Computed values

Formula  Symmetry  System  Method  Net moment [μB per atom]
Al6MnGe2  P-62m  on the lattice of MnAl6Sn2  DFT-PBEsol  0.06
NiFe2W  P4/mmm  -  DFT-PBEsol  0.40
VMgO3  Cmcm  -1% biaxial strain in the (010) plane  DFT-HSE06  0.20
Ga2Ni3IrCo2  P-4m2  -  r2SCAN+rVV10  0.58